Crystal  Space group  System  Functional  Remark  Result
MgTe  -  (10-10) film, about 12 Å thick, with S for the outermost Te  LAK  -  electron affinity χ 2.90 eV
monoclinic Mo1 Nb1 S4  Cm  2D form, 3-layer stack  optB88-vdW  -  electronic density of states near the Fermi level (within about 0.2 eV) 0.505 states/eV per atom
tetragonal Li1 P1 S4 Zn1  I4̄  (100) surface, thickness t = 11.4 Å  HSE06@PBE  -  theoretical lowest direct bandgap 3.907 eV
orthorhombic Co1 Cu1 Ni1  Imm2  (100) surface, thickness t = 4.9 Å  GGA-PBEsol  -  magnetic moment per atom 0.80 μ_B/atom
Cr2AsSb  Pmn21  (100) surface, 3.6 Å film  GGA-PBEsol  -  surface energy σ 0.91 J/m2
Li2LuBiS4  C2/m  -  GGA-PBEsol  without LO-TO splitting  highest optical phonon frequency at Γ 281 cm-1
orthorhombic Al5 As2 P2 Sb1  Imm2  (010) surface, thickness t = 4.0 Å  GGA-PBEsol  -  ionization potential 4.94 eV
trigonal Al1 In2 P1 Sb2  P3m1  (112̄0) surface, thickness t = 6.5 Å  GGA-PBEsol  -  average nearest-neighbor distance ⟨dNN⟩ 2.606 Å; vertical distance between the film's topmost and bottommost nuclei 5.243 Å; minimum interatomic distance 2.375 Å